Simulation summary

compound, symmetry, system, functional, DOS within ~0.4 eV of EF [states/eV per atom], M_tot per cell [μB], largest local spin magnetic moment μ_spin [μB]
HfMnSi, Pnma, "As substituting for Si, 12.5% As", DFT (PBEsol), 0.692, 12.08, 1.728